r2SCAN gives HfIr2Zn intermetallic (P4/mmm, #123) a phonon contribution to the basal-plane electrical resistivity at 300 K of 12.49 μΩ-cm, a phonon-induced electrical resistivity in the c direction at 300 K of 7.876 μΩ-cm, a λ_e-ph of 0.120 and an electronic mean free path at T = 300 K of 26.92 nm.